transition-state theory on ωB97M-V//r2SCAN+rVV10 run on model SiOCH: methylated a-SiO2, 2.8 Si-CH3 nm⁻², 1.4 OH nm⁻², (benzene)(1,3-cyclohexadiene)ruthenium adsorbed on a full inhibitor layer of (dimethylamino)trimethylsilane (bound by SiMe3(NMe2) + H* → SiC3H9* + C2H7N; 0.7 per nm²), 1.45 nm² cell (remark: not checked against measurements; one patch of a glass that a learned potential made; the slab may have a lower form; with estimated vibrations) finished: activation energy for molecular desorption from the Arrhenius equation at 250 °C = 0.61 eV, log10 of the rate coefficient for molecular desorption in s⁻¹ at 150 °C = 10.6, log10 of the rate coefficient for molecular desorption in s⁻¹ at 250 °C = 12.0, log10 of the rate coefficient for molecular desorption in s⁻¹ at 350 °C = 13.0
harmonic transition-state theory on optB88-vdW//rev-vdW-DF2 run on the reaction Ru(EtCp)* + O* → Ru(cyclo[C(CH2CH3)CCHCHCH])* + OH* on Ru(10-15) (remark: the same calculation in rev-vdW-DF2 missed its lab check on barriers; the barrier may be far too high, as the path may not begin at the reactant's lowest pose) finished: base-10 logarithm of the per-site forward rate constant in s⁻¹ at 200 °C and unit coverages = -2.4, base-10 logarithm of the per-site forward rate constant in s⁻¹ at 300 °C and unit coverages = 0.4, base-10 logarithm of the per-site forward rate constant in s⁻¹ at 400 °C and unit coverages = 2.3, common logarithm of the rate constant of the back reaction in s⁻¹ per site, at 300 °C and unit coverages = 4.4